First-principles data

## SiO2 glass, one NH3 molecule, at one cell's bottleneck, in a ring of 10 Si and 10 O atoms, centred 2.48 Å from the nearest atom of the undisturbed glass, closest contact H to O 2.11 Å
r2SCAN+rVV10 results
remark: not checked against measurements; a learned potential made the glass; a lower path may be missing
barrier to permeation (highest point of the easiest path through the glass, relative to the free gas): 0.04 eV
barrier to diffusion (highest point of the easiest path through the glass, relative to the lowest site): 0.78 eV
zero-point correction to the barrier to permeation: 0.11 eV